Ti2TaAg3Al6 (space group I4mm), neutral Ti-on-Ta antisite, 48-atom cell
functional: HISS
density of states N(E) averaged over approximately E_F ± 0.4 eV: 0.407 states/eV per atom